First-principles data

Crystal	Symmetry	System	Functional	Remark	Result
Nb2Ba2O7	Cmc21	Sn substitutional on Nb (6-fold site), site fraction 1/8	r2SCAN	-	net spin moment of the cell 1 μB; largest spin moment on one atom 0.491 μB
gamma-InSe	R3m	Fe substituting for Se (site 1 of 2), 1 in 14	LDA	doubtful: the moment doesn't fit the electron count, so bands are partly filled on this k-mesh	net spin moment of the cell 2.251 μB; largest spin moment on one atom 2.747 μB
AgC2N2H4S	P-1	Cd substituting for Ag, 1 in 6	AM05	-	net spin moment of the cell 0.999 μB; largest spin moment on one atom 0.248 μB
MnB2TiO6	R-3	neutral Li interstitial, 40-atom cell	r²SCAN+rVV10	-	net spin moment of the cell 21 μB; largest spin moment on one atom 4.362 μB
K2SiAs2	Ibam	Se substitutional on As, site fraction 1/12	PBEsol+D3(BJ)	-	net spin moment of the cell 1 μB; largest spin moment on one atom 0.306 μB
HfSrO3	Cmcm	Sc substitutional on Sr (8-fold site), site fraction 1/8	SOGGA	-	net spin moment of the cell 0.925 μB; largest spin moment on one atom 0.547 μB
CoCsC4O4	I-4	N substitutional on O, site fraction 1/16	PBEsol	-	net spin moment of the cell 1 μB; largest spin moment on one atom 0.436 μB
LiNbO3-type ZnTiO3	R3c	Cr substituting for Zn, 1 in 8	PBEsol	doubtful: the cell isn't fully relaxed	net spin moment of the cell 2.001 μB; largest spin moment on one atom 2.265 μB
Ga4SrO7	C2/c	P substitutional on O (site 1 of 4), site fraction 1/14	r2SCAN	doubtful	net spin moment of the cell 0.499 μB; largest spin moment on one atom 0.174 μB
SnHfSr2O6	P21/c	Sc substitutional on Hf, site fraction 1/4	r2SCAN	-	net spin moment of the cell 0.998 μB; largest spin moment on one atom 0.096 μB
ordered Rb0.5K1.5AgSb	Pm	neutral K vacancy (site 3 of 3), 32-atom host supercell	vdW-DF	doubtful: the moment doesn't fit the electron count, so bands are partly filled on this k-mesh	net spin moment of the cell 0.746 μB; largest spin moment on one atom 0.246 μB
Ga3SeS2	-	Cd substitutional on Ga (site 4 of 6) in a sheet, site fraction 1/18	r2SCAN	-	net spin moment of the cell 1 μB; largest spin moment on one atom 0.118 μB
Y2NCl3	Pbcn	S substituting for Cl (3-fold site), 1 in 12	r²SCAN+D3(BJ)-ATM	-	net spin moment of the cell 1 μB; largest spin moment on one atom 0.703 μB
ordered AlTa0.5Nb0.5O4	Cm	neutral Al vacancy (site 1 of 2), 36-atom host supercell	LDA	-	net spin moment of the cell 1.067 μB; largest spin moment on one atom 0.485 μB
In5Al3P7As	R3m	neutral In vacancy (site 2 of 5), 64-atom cell	r2SCAN	doubtful: the moment doesn't fit the electron count, so bands are partly filled on this k-mesh	net spin moment of the cell 1.176 μB; largest spin moment on one atom 0.477 μB
ordered Na0.5Li0.5SnBr3	R3	neutral Br vacancy (site 2 of 2), 30-atom host supercell	PBEsol	-	net spin moment of the cell 1 μB; largest spin moment on one atom 0.245 μB
clinopyroxene ZnCaGe2O6	-	Ga substitutional on Ge, site fraction 1/8	r2SCAN	-	net spin moment of the cell 1 μB; largest spin moment on one atom 0.356 μB
Ga4Al3P7	Imm2	neutral Al vacancy (site 2 of 2), 28-atom cell	r2SCAN	doubtful: the moment doesn't fit the electron count, so bands are partly filled on this k-mesh	net spin moment of the cell 2 μB; largest spin moment on one atom 0.383 μB
MnZr5Sb3	P63/mcm	Ti substitutional on Zr (8-fold site), site fraction 1/20	r²SCAN+rVV10	doubtful	net spin moment of the cell 9.687 μB
zircon-type LuVO4	I41/amd	W substituting for Lu, 16.7% W	vdW-DF-cx	doubtful: the moment doesn't fit the electron count, so bands are partly filled on this k-mesh	net spin moment of the cell 2.245 μB; largest spin moment on one atom 0.758 μB
Sr4NaB3N6	Im-3m	neutral B-on-N antisite, 28-atom host supercell	EV93	-	net spin moment of the cell 2 μB; largest spin moment on one atom 0.474 μB
ordered Mg0.4Zn0.6S0.8Se0.2	Cm	neutral Mg vacancy (next to 3 S and 1 Se), 30-atom host supercell	WC	doubtful: the moment doesn't fit the electron count, so bands are partly filled on this k-mesh	net spin moment of the cell 1.533 μB; largest spin moment on one atom 0.473 μB
wurtzite CdSe	P63mc	Nb substitutional on Cd, doped with 12.5% niobium	GAM	doubtful: the moment doesn't fit the electron count, so bands are partly filled on this k-mesh	net spin moment of the cell 2.594 μB; largest spin moment on one atom 1.696 μB
SrGe2I6	-	neutral I vacancy (next to 1 Ge and 2 Sr) in a sheet, 27-atom host supercell	r2SCAN	-	net spin moment of the cell 1 μB; largest spin moment on one atom 0.271 μB